Computed values

We ran ωB97M-V/SMD//B3LYP-D4 with 12 explicit outer waters on the aqueous equilibrium [SiO(OH)3]⁻ + HF ⇌ [SiF(OH)4]⁻ (remark: not checked against measurements, and ωB97M-V/SMD's mean absolute error on binding constants is 1.8 log units) and found that its logarithm of the equilibrium constant (log_10 K) at 25 °C is 3.7 and its ΔrG° at 25 °C is -21.0 kJ/mol.
When tricarbonyl(trimethylenemethane)ruthenium adsorbed on a full inhibitor layer of pyridine (bound by pyridine → C5H4N* + ½ H2; 4.7 per nm²), less one molecule per cell, on pristine Cu(111) (1.48 nm² cell) is calculated with transition-state theory on optB88-vdW//r2SCAN+rVV10 (remark: not checked against measurements; with estimated vibrations), the kB T² d ln k_des/dT for molecular desorption at 250 °C is 0.64 eV, the base-10 logarithm of the rate constant for desorption of the intact molecule in s⁻¹ at 150 °C is 10.0, the base-10 logarithm of the rate constant for desorption of the intact molecule in s⁻¹ at 250 °C is 11.4 and the base-10 logarithm of the rate constant for desorption of the intact molecule in s⁻¹ at 350 °C is 12.4.
When the dissociative (e,2e) reaction of gas-phase ZrCl3Br leading to neutral ZrCl2Br and the Cl⁺ ion is calculated with CCSD(T)//ωB97X-D3(BJ) (remark: not checked against measurements), the 0 K thermochemical threshold energy is 17.78 eV.
We ran DD-PBE0 on amorphous indium gallium oxide (3:1 In:Ga) with one O replaced by Cl (at an O site originally bonded to Ga at 1.84 Å, Ga at 1.98 Å, In at 2.24 Å, In at 2.43 Å, Fermi level at the conduction band minimum, against ½Cl2 and ½O2) (remark: a learned potential made the glass; not checked against measurements; one site in one model; includes a lasting rearrangement of the glass) and found that its E_f (q = +1) is 2.18 eV and its E_f (q = -1) is 2.54 eV.
We ran LAK on r2SCAN geometries on an O atom (bonded to 1 In, 2 Ga and 1 Zn; 3.33 Å from the defect) at interstitial H (charge -1; as H on metal; nearest metals In at 1.8 Å, Ga at 3.0 Å, Ga at 3.0 Å, In at 3.0 Å and Zn at 3.1 Å) in low-density non-crystalline InGaZnO4 (mass density 4.75 g/cm³) (remark: such values missed their lab check; a learned potential made the glass; usually not the lowest form at this charge) and found that its ¹⁷O quadrupole coupling C_Q (eQV_zz/h) is -3.16 MHz.
When the reaction O-[C4H12NSi]* + Hf(MeCp)2Me(OMe) → O-Hf(MeCp)2(OMe)* + [C4H12NSi]Me (Hf(MeCp)2Me(OMe) = methoxo(methyl)bis(methylcyclopentadienyl)hafnium) at a full inhibitor layer of bis(dimethylamino)dimethylsilane (bound by SiMe2(NMe2)2 + H* → SiC4H12N* + C2H7N; 1.7 per nm²), less one molecule per cell, on a-HfO2 with an OH site density of 6.7 sites/nm² (1.19 nm² cell, gas at 10 Pa) is calculated with transition-state theory on r2SCAN+rVV10 (remark: not checked against measurements; an unconfirmed saddle; one patch of a glass that a learned potential made; other bonds change too; with estimated vibrations), the log10 of the prefactor of the reaction from the adsorbed state in s⁻¹ at 250 °C is 9.8 and the lg(k/s⁻¹) for the reaction starting from the adsorbed state, 250 °C is -18.7.
We ran transition-state theory on HSE06-D3(BJ)//r2SCAN+rVV10 (no better than guessing on published processes) on the initial uptake of GeH4 with no inhibitor on Si(100) (bare, buckled dimers, p(2×2)) vs. Al2O3 (amorphous, 7.2 OH nm⁻²) (precursor at 10 Pa) (remark: r2SCAN+rVV10 missed its lab check on sticking probabilities; first steps on ideal surfaces, not a film's selectivity; one patch of a glass that a learned potential made; the limits are for a further step that takes 1 s or no time; the slab has a lower form; this approach missed its lab check on selectivity; uptake on Al2O3 is rough; uptake on bare Si may be too low) and found that its lower-bound log10 uptake selectivity (rate on bare Si over rate on Al2O3) at 400 °C is 7.6, its lower-bound log10 uptake selectivity (rate on bare Si over rate on Al2O3) at 500 °C is 6.5, its lower-bound log10 uptake selectivity (rate on bare Si over rate on Al2O3) at 600 °C is 5.3, its upper bound of log₁₀ of the uptake rate on bare silicon relative to Al2O3 at 400 °C is 11.4, its upper bound of log₁₀ of the uptake rate on bare silicon relative to Al2O3 at 500 °C is 10.1 and its upper bound of log₁₀ of the uptake rate on bare silicon relative to Al2O3 at 600 °C is 8.7.
When an O atom (in OH; bonded to H, and to 3 Ru of the surface) of reacted atomic O (turned into OH (with H from the slab, on Ru)) on Ru(0001), with a full layer of H in fcc hollows (coverage 0.99 per nm²) is calculated with r2SCAN ΔSCF on r2SCAN+rVV10 geometries (remark: other products may be lower), the O 1s core-level binding energy (CLBE, Fermi-level reference, aligned to one measured peak) is 531.41 eV.